Simulation summary

| formula | case | theory | remark | 0 K thermochemical threshold energy [eV] |
|---|---|---|---|---|
| gas-phase dissociative ionization e⁻ + RuCpH(CO) → RuH(CO) + Cp⁺ + 2 e⁻ | - | CCSD(T)//ωB97X-D3(BJ) | not checked against measurements; some of this molecule's thresholds have a large triples correction | 12.41 |
| the gas-phase ion-pair formation e⁻ + YH(tBu)2 → Y(tBu)2⁺ (rearranged) + H⁻ + e⁻ | - | B2GP-PLYP-D3(BJ)//ωB97X-D3(BJ) | not checked against measurements | 7.34 |
| gas-phase dissociative ionization e⁻ + TiCl3(Me-amd) → TiCl2(Me-amd)⁺ + Cl + 2 e⁻ | Me-amd: N,N'-dimethylacetamidinato | B2GP-PLYP-D3(BJ)//ωB97X-D3(BJ) | not checked against measurements | 10.15 |
| gas-phase dissociative ionization e⁻ + LaCl2(NHtBu) → LaCl(NHtBu)⁺ + Cl + 2 e⁻ | - | ωB97M-V//ωB97X-D3(BJ) | not checked against measurements | 10.43 |
| the gas-phase dissociative ionization e⁻ + B(NH2)(NHtBu)2 → B(NHtBu)2⁺ + NH2 + 2 e⁻ | - | r2SCAN-D4//ωB97X-D3(BJ) | not checked against measurements | 9.75 |
| the gas-phase dissociative ionization e⁻ + AsH(OiPr)2 → As(OiPr)2⁺ + H + 2 e⁻ | - | ωB97M-V//ωB97X-D3(BJ) | not checked against measurements | 9.46 |
| the gas-phase dissociative ionization e⁻ + Ir(iPr-amd)(C2H4) → Ir(C2H4)⁺ + iPr-amd + 2 e⁻ | iPr-amd: N,N'-diisopropylacetamidinato | B2GP-PLYP-D3(BJ)//ωB97X-D3(BJ) | not checked against measurements | 11.62 |
| the gas-phase ion-pair formation e⁻ + GeCl2(NMe2)2 → GeCl2(NMe2)⁻ + NMe2⁺ (rearranged) + e⁻ | - | r2SCAN-D4//ωB97X-D3(BJ) | not checked against measurements | 5.75 |
| gas-phase dissociative ionization e⁻ + TiCl4(thf) → TiCl4 + THF⁺ + 2 e⁻ | thf: tetrahydrofuran | B2GP-PLYP-D3(BJ)//ωB97X-D3(BJ) | not checked against measurements | 9.98 |
| gas-phase dissociative electron attachment e⁻ + PdCl2(tmeda) → PdCl(tmeda)⁻ (rearranged) + Cl | tmeda: tetramethylethylenediamine | PBE0-D3(BJ)//ωB97X-D3(BJ) | not checked against measurements | 2.45 |
| gas-phase dissociative ionization e⁻ + Sc(NHMe)3 → Sc(NHMe)2⁺ + NHMe + 2 e⁻ | - | CCSD(T)//ωB97X-D3(BJ) | not checked against measurements | 9.68 |
| gas-phase dissociative electron attachment e⁻ + W(O)Et4 → WEt4⁻ (rearranged) + O | - | ωB97M-V//ωB97X-D3(BJ) | not checked against measurements | 6.22 |
| the gas-phase dissociative ionization e⁻ + HfCl4(OH2) → HfCl3(OH2)⁺ + Cl + 2 e⁻ | - | CCSD(T)//ωB97X-D3(BJ) | not checked against measurements | 11.23 |
| gas-phase dissociative ionization e⁻ + GeMe2(iPr) → GeMe(iPr) + CH3⁺ + 2 e⁻ | - | CCSD(T)//ωB97X-D3(BJ) | not checked against measurements | 11.91 |
| gas-phase ion-pair formation e⁻ + LaCl2(OSiMe3) → LaCl2⁺ + OSiMe3⁻ + e⁻ | - | ωB97M-V//ωB97X-D3(BJ) | not checked against measurements | 8.78 |
| gas-phase dissociative ionization SiF3(hmds) + e⁻ → SiF3 + hmds⁺ (rearranged) + 2 e⁻ | hmds: bis(trimethylsilyl)amido | r2SCAN-D4//ωB97X-D3(BJ) | not checked against measurements | 10.81 |
| gas-phase dissociative electron attachment e⁻ + CrCpF → CrCp⁻ + F | - | CCSD(T)//ωB97X-D3(BJ) | not checked against measurements | 4.87 |
| gas-phase dissociative ionization e⁻ + V(O)Et3 → VEt3 + O⁺ + 2 e⁻ | - | ωB97M-V//ωB97X-D3(BJ) | not checked against measurements | 20.00 |
| gas-phase dissociative electron attachment e⁻ + LaH(tBu)2 → LaH(tBu) + tBu⁻ | - | PBE0-D3(BJ)//ωB97X-D3(BJ) | not checked against measurements | 2.55 |
| gas-phase ion-pair formation e⁻ + CrO2(OH)(OtBu) → CrO2(OH)⁻ + OtBu⁺ (rearranged) + e⁻ | - | ωB97M-V//ωB97X-D3(BJ) | not checked against measurements; the double hybrid and the other functionals disagree | 5.95 |
| gas-phase dissociative ionization e⁻ + LaCp2(SH) → LaCp2 + SH⁺ + 2 e⁻ | - | r2SCAN-D4//ωB97X-D3(BJ) | not checked against measurements | 14.28 |
| the gas-phase ion-pair formation e⁻ + Sb(NMe2)3 → Sb(NMe2)2⁻ + NMe2⁺ (rearranged) + e⁻ | - | r2SCAN-D4//ωB97X-D3(BJ) | not checked against measurements | 7.07 |
| the gas-phase dissociative electron attachment e⁻ + Pd(OH)(Me-amd) → Pd(OH)⁻ + Me-amd | Me-amd: N,N'-dimethylacetamidinato | r2SCAN-D4//ωB97X-D3(BJ) | not checked against measurements | 1.53 |
| gas-phase reaction e + CHF2CF2CHF2 → CHF2CFCHF2 + F⁺ + 2e | parent molecule: 1,1,2,2,3,3-hexafluoropropane | CCSD(T)//ωB97X-D3(BJ) | - | 22.38 |
| the gas-phase ion-pair formation e⁻ + Zr(NCO)(NMe2)3 → Zr(NMe2)3⁺ + NCO⁻ + e⁻ | - | ωB97M-V//ωB97X-D3(BJ) | not checked against measurements | 7.14 |
| gas-phase dissociative electron attachment e⁻ + Mg(EtCp)F → Mg(EtCp)⁻ + F | - | r2SCAN-D4//ωB97X-D3(BJ) | not checked against measurements | 5.12 |
| gas-phase dissociative electron attachment e⁻ + RhCp(vtms)(CO) → RhCp(vtms)⁻ (rearranged) + CO | vtms: vinyltrimethylsilane | B2GP-PLYP-D3(BJ)//ωB97X-D3(BJ) | not checked against measurements | 1.03 |
| the gas-phase dissociative electron attachment e⁻ + AsMe2(NEtMe) → AsMe(NEtMe) + CH3⁻ | - | B2GP-PLYP-D3(BJ)//ωB97X-D3(BJ) | not checked against measurements | 2.57 |
| gas-phase dissociative electron attachment e⁻ + TeCl(NHtBu) → Te(NHtBu)⁻ + Cl | - | ωB97M-V//ωB97X-D3(BJ) | not checked against measurements | 1.19 |
| gas-phase dissociative ionization e⁻ + SeCl(OSiMe3) → Se(OSiMe3)⁺ + Cl + 2 e⁻ | - | PBE0-D3(BJ)//ωB97X-D3(BJ) | not checked against measurements | 10.64 |
| fragmentation of the vapor-phase WOCl4(py) complex on electron capture into a WOCl4⁻ ion and a pyridine molecule | py: pyridine | ωB97M-V//ωB97X-D3(BJ) | not checked against measurements | -2.80 |
| the gas-phase dissociative ionization e⁻ + AlCl3(NMe3) → AlCl3⁺ + NMe3 + 2 e⁻ | - | CCSD(T)//ωB97X-D3(BJ) | not checked against measurements | 13.46 |